Computed values

| Formula | System | Method | Remark | Core-level Si 2p3/2 binding energy (from the vacuum level of the adsorbate-free surface, calibrated to one measured line) [eV] | Core-level Si 2p3/2 binding-energy shift (relative to the substrate's own line) [eV] | Initial-state part of the Si 2p3/2 shift (relative to the substrate's own line) [eV] | Final-state (screening) part of the Si 2p3/2 shift (relative to the substrate's own line) [eV] |
|---|---|---|---|---|---|---|---|
| Si(100)-(2×1) with two H atoms per dimer, one at each end | surface Si atom (bonded to 3 Si, and to Hf of the adsorbate; level with the adsorbate-free surface's top heavy atom) beside the adsorbed product of the step Si-H* + HfCl4 → Si-HfCl3* + HCl, surface concentration Γ = 0.85 nm⁻² | r²SCAN ΔSCF on r²SCAN+rVV10 geometries | its lab check passed, but had no case like this; the product may have lower forms | 103.64 | -0.21 | -0.28 | 0.07 |